Crystal	Case	Theory	Remark	¹¹⁵In isotropic hyperfine constant [MHz]	Anisotropic ¹¹⁵In hyperfine interaction constant b (A∥ = a + 2b) [MHz]
bixbyite In₂O₃	complex formed by substitutional zinc on the indium site and substitutional zinc on the indium site, charge -1, spin 1/2, on the In site with 6 O at a mean 2.18 Å and the In site with 6 O at a mean 2.19 Å, about C1 symmetry, nucleus: In with 6 O at 2.13 to 2.25 Å, 2.25 Å from the atom with the most spin	PBEsol on HSE06 geometries	this charge is never the stable one; the isotropic part lacks core polarization	-79.6	0.50
zinc-blende InP	substitutional platinum on the indium site, charge +1, spin 1, about Cs symmetry, nucleus: In with 4 P at 2.55 to 2.61 Å, 4.17 Å from the atom with the most spin	r2SCAN on HSE06 geometries	the ground state is unsure; the isotropic part lacks core polarization; in a test radical the isotropic part was over 25% off the all-electron value	61.9	6.62